Simulation summary

Cs2ZnSi (space group Cmcm, orthorhombic), point defect V_Cs×, 32 atoms per supercell by M11 => largest local spin magnetic moment μ_spin 0.139 μB
(100)-oriented Ti2Pt surface (space group I4/mmm, tetragonal), 7.8 Å thick film by HSE06 hybrid DFT => N(E) within ~0.2 eV of E_F 0.673 states/eV per atom
ScIn4N5, (100) film, approximately 7 Å thick, {310} in cubic notation, with gallium replacing the outermost indium by r2SCAN meta-GGA => E_vac − E_CBM 4.94 eV
Ti2SnN, (11-20) film, roughly 8 angstroms thick, using the ordered phase's crystallographic axes, outermost tin atoms replaced by silicon by vdW-DF-cx => net magnetic moment μ 0.01 μ_B/atom
La2Sc3 (space group R-3m, rhombohedral), point defect Zr_Sc (next to 3 La and 9 Sc), site fraction 1/21 by r2SCAN meta-GGA => N(E) within ~0.4 eV of E_F 1.296 states/eV per atom
(001)-oriented pyroxene-type iron metagermanate surface, 5.0 Å thick film by GGA-PBEsol => net magnetic moment μ 0.80 μ_B/atom
(100)-oriented ZrMn2B2 surface (space group I4/mmm, tetragonal), 11.8 Å thick film by SevenNet-0 (machine-learned potential) => surface energy 2.73 J/m2
PtAgBi2O6 (space group R3, rhombohedral), point defect V_O× (4-fold site), 30 atoms per supercell by GGA-PBEsol => mean outward relaxation of the nearest neighbours around the defect -0.205 Å, largest displacement magnitude among host-lattice atoms 0.623 Å